Computed values

| Crystal | Space group | Functional | Remark | Formation enthalpy [eV/atom] |
|---|---|---|---|---|
| trigonal ScGe₂SbTe₅ | P3m1, trigonal | PET-MAD-S 1.6 (machine-learned potential) | doubtful: it includes the strain energy of another functional's geometry | -0.4 |
| tetragonal AgCuSc₂S₄ | I4̄, tetragonal | MACE-MPA-0 (machine-learned potential) | - | -1.1 |